formula  space group  functional  average volume per atom [Å3/atom]
cubic TiIr2Al  Fm-3m  LDA  13.9
orthorhombic PbSnTe2  Pmmm  PET-OMat-S (machine-learned potential)  34.2